Simulation summary

AuAlTe₂ (No. 72) by DFT-HSE06 => electronic part of the relative permittivity (ε_el) 7.98, RI 2.82, n_max − n_min 0.349, sub-gap reflectivity R 0.228, electronic polarizability 19.5 Å³ per formula unit
Sr₂LaInTe₄ (No. 10) by r2SCAN and r2SCAN+rVV10 => electronic part of the relative permittivity (ε_el) 7.67, ε_ionic 8.19, RI 2.77, n_max − n_min 0.213, sub-gap reflectivity R 0.220, electronic polarizability 48.1 Å³ per formula unit
YTiBO5 (C2/c) by DFT-r2SCAN (remark: has imaginary modes) => electronic part of the relative permittivity (ε_el) 4.77, RI 2.18, n_max − n_min 0.080, sub-gap reflectivity R 0.138, electronic polarizability 10.9 Å³ per formula unit, highest polar longitudinal optical phonon frequency 1009 cm^-1
C3H8CaNO7P (P21) by DFT-HSE06 => electronic part of the relative permittivity (ε_el) 2.48, RI 1.58, n_max − n_min 0.068, sub-gap reflectivity R 0.050, electronic polarizability 14.9 Å³ per formula unit
Ba8Al10O5(BO3)12 (P-1) by DFT-HSE06 => electronic part of the relative permittivity (ε_el) 2.69, RI 1.64, n_max − n_min 0.056, sub-gap reflectivity R 0.059, electronic polarizability 80.0 Å³ per formula unit
Yb(H2PO2)3 (C2/m) by DFT-HSE06 => electronic part of the relative permittivity (ε_el) 2.54, RI 1.59, n_max − n_min 0.051, sub-gap reflectivity R 0.052, electronic polarizability 15.7 Å³ per formula unit
LaAl(PO₄)₂ (No. 147) by DFT-HSE06 => electronic part of the relative permittivity (ε_el) 2.96, RI 1.72, n_max − n_min 0.024, sub-gap reflectivity R 0.070, electronic polarizability 13.1 Å³ per formula unit
TlScS₂ (No. 194) by DFT-HSE06 => electronic part of the relative permittivity (ε_el) 7.39, RI 2.72, n_max − n_min 0.157, sub-gap reflectivity R 0.213, electronic polarizability 15.1 Å³ per formula unit
Sn₂SeS (No. 11) by r2SCAN and r2SCAN+rVV10 => electronic part of the relative permittivity (ε_el) 13.9, ε_ionic 15.4, RI 3.72, n_max − n_min 0.254, sub-gap reflectivity R 0.332, electronic polarizability 20.1 Å³ per formula unit
Ho₂Se₃ (No. 70) by r2SCAN and r2SCAN+rVV10 => electronic part of the relative permittivity (ε_el) 6.50, ε_ionic 8.99, RI 2.55, n_max − n_min 0.049, sub-gap reflectivity R 0.190, electronic polarizability 21.5 Å³ per formula unit
Sr₃ZnO₄ (No. 65) by DFT-r2SCAN (remark: has imaginary modes) => electronic part of the relative permittivity (ε_el) 3.97, RI 1.99, n_max − n_min 0.042, sub-gap reflectivity R 0.110, electronic polarizability 14.8 Å³ per formula unit, highest polar longitudinal optical phonon frequency 512 cm^-1
HfF₄ (No. 84) by DFT-r2SCAN => electronic part of the relative permittivity (ε_el) 2.61, ε_ionic 6.97, RI 1.62, n_max − n_min 0.001, sub-gap reflectivity R 0.055, electronic polarizability 4.95 Å³ per formula unit; vs experimental value: HfF4 (C2/c): size of the birefringence 0.04 (at 589 nm)
ThTe₃ (No. 11) by r2SCAN and r2SCAN+rVV10 => electronic part of the relative permittivity (ε_el) 9.73, ε_ionic 3.37, RI 3.12, n_max − n_min 1.121, sub-gap reflectivity R 0.265, electronic polarizability 25.4 Å³ per formula unit
monoclinic BaBiO₃ (No. 12) by DFT-r2SCAN => electronic part of the relative permittivity (ε_el) 8.41, ε_ionic 26.2, RI 2.90, n_max − n_min 0.123, sub-gap reflectivity R 0.237, electronic polarizability 14.1 Å³ per formula unit; vs experimental value: electronic permittivity 5.7
ZnS (P3m1) by DFT-HSE06 => electronic part of the relative permittivity (ε_el) 5.12, RI 2.26, n_max − n_min 0.012, sub-gap reflectivity R 0.150, electronic polarizability 5.41 Å³ per formula unit; vs experimental value: ZnS (phase not stated): refractive index 2.35 (at 589 nm, 293 K); ZnS (sphalerite, F-43m): electronic permittivity 5.2; ZnS (wurtzite, P63mc): size of the birefringence 0.02
AlP2O6F (C2/c) by DFT-r2SCAN (remark: has imaginary modes) => electronic part of the relative permittivity (ε_el) 2.34, RI 1.53, n_max − n_min 0.006, sub-gap reflectivity R 0.044, electronic polarizability 9.09 Å³ per formula unit, highest polar longitudinal optical phonon frequency 1421 cm^-1